Calculated properties

| Compound | System | Method | Remark | Initial-state shift in the 2p binding energy of one silicon atom caused by the defect centered 0.0 Å away [eV] | Initial-state shift in the 1s binding energy of one oxygen atom caused by the defect centered 1.5 Å away [eV] | Mean initial-state O 1s core-level shift (CLS) in binding energy due to the defect for 2 atoms at 1.6 Å from its centre [eV] | Initial-state shift in the 2p binding energy of one silicon atom caused by the defect centered 3.0 Å away [eV] | Defect-induced ΔE_B(Si 2p) (initial state, one atom 3.2 Å from the defect center, lower of 2 distinct values there) [eV] | Defect-induced chemical shift of the silicon 2p binding energy (initial state, one atom, higher-valued of 2 environments at 3.2 Å from the defect centre) [eV] |
|---|---|---|---|---|---|---|---|---|---|
| Si(001) with an overlayer of SiO2 (model 3) | Si dangling bond (backed by three O) (charge +1; 3.3 Å into the amorphous SiO2 from the interface; nearest its centre are Si at 0.0 Å, O at 1.5 Å and O at 1.6 Å) in a stack | PBEsol on HSE06 geometries | atoms' shifts narrowly missed their lab check; one small model of the interface | 2.97 | 2.23 | 2.28 | 1.15 | 0.98 | 1.16 |